Computed values

We ran DFT (LDA) on Al3Te2S [No. 164] (remark: doubtful: it includes the strain energy of another functional's geometry) and found that its E_f is -0.36 eV atom⁻¹.
When CsSnI2Br perovskite [No. 123] (uniaxially strained by +2% along [100]) is calculated with DFT (LDA) (remark: doubtful: the gap is so narrow that the bands may be crossed or inverted), the calculated band gap is 0.09 eV. In experiments on unstrained CsSnI2Br (phase not stated), the optical gap is 1.37 eV (Tauc plot).
When TaCrN2 [No. 44] is calculated with PW91, the net magnetization is 0.21 μ_B/atom.
When SiSeI2 [No. 12] is calculated with DFT (PBE) (remark: doubtful: it includes the strain energy of another functional's geometry), the E_f is -0.02 eV atom⁻¹.